Task: estimate the optB86b-vdW on r2SCAN geometries result for Mn migration by the vacancy mechanism in RuSi in Pm-3m (on Si's site, paired with a vacancy of Si) (remark: not checked against measurements; activation energies built on it missed their lab check).
Answer: migration barrier (in all three dimensions) 3.02 eV and top of the highest hop in which the guest moves (above the lowest guest-vacancy pair) 3.02 eV

Q: What does PBEsol on r2SCAN geometries give for Pd migration by the vacancy mechanism in W in Pm-3n (on W's site, paired with a vacancy of W) (remark: not checked against measurements)?
A: The migration barrier (in all three dimensions) is 3.21 eV, the top of the highest hop in which the guest moves (above the lowest guest-vacancy pair) is 2.46 eV and the solute-vacancy binding energy (positive if they attract) is 0.28 eV.